According to HISS+SOC, NbTaAs4 (No. 8) (-3% strain applied along the [001] axis) has a volume of 17 Å³ per atom. According to HSE06, PbSn7Rh4 (No. 215) has a volume of 21 Å³ per atom. At the PBEsol level, Al3In2P2Sb3 (No. 160) (P = 1 GPa) shows a volume of 27 Å³ per atom. According to optB86b-vdW, CdTl4P4S (R3m) (at 1.5 GPa) has a volume of 27 Å³ per atom. At the HSE06 level, Ta2ZnN4 (No. 227) shows a volume of 12 Å³ per atom. At the rev-vdW-DF2 level, Al2Ga2P3Sb (No. 160) shows a volume of 23 Å³ per atom. According to HSE12, Cu3AsSe3S (No. 160) has a volume of 21 Å³ per atom. According to PBEsol, Al4Ga3Sb7 (No. 119) has a volume of 29 Å³ per atom. At the r2SCAN level, MgRb2CsBr5 (No. 71) ((100) biaxial strain, ε = -0.75%) shows a volume of 37 Å³ per atom. At the LDA level, AuBaGe (No. 194) shows a volume of 27 Å³ per atom. According to SevenNet-l3i5 (machine-learned potential), LaNaOS (P4/nmm) has a volume of 20 Å³ per atom. At the rVV10 level, SnHgAg2S2Te2 (No. 42) shows a volume of 30 Å³ per atom. According to r2SCAN, Y4Se3O4 (Amm2) has a volume of 18 Å³ per atom. At the PBEsol level, La2Ge2S3OCl2 (Pm) shows a volume of 28 Å³ per atom. At the PBEsol level, AlLu (No. 221) shows a volume of 21 Å³ per atom. According to PBEsol, Si4C3Ge (No. 215) (P = 16 GPa) has a volume of 12 Å³ per atom. At the r2SCAN+D3(BJ) level, SnPtS2Te2 (P2/m) shows a volume of 26 Å³ per atom. At the PET-OMat-S (machine-learned potential) level, Cu2NaKSe2 (No. 164) shows a volume of 23 Å³ per atom. At the PBEsol level, Hg2Au2Ba3As4 (No. 164) shows a volume of 27 Å³ per atom. According to mBEEF, NiRhIrTa (No. 47) has a volume of 13 Å³ per atom. According to PBEsol, SrCaTiPtO6 (I-4) has a volume of 12 Å³ per atom. At the r2SCAN+SOC level, Al3GaLa (No. 107) shows a volume of 21 Å³ per atom. According to MACE-MPA-0 (machine-learned potential), CdZnMgSe3 (No. 1) has a volume of 27 Å³ per atom. At the PBEsol level, SnCd2Se4 (No. 121) shows a volume of 29 Å³ per atom.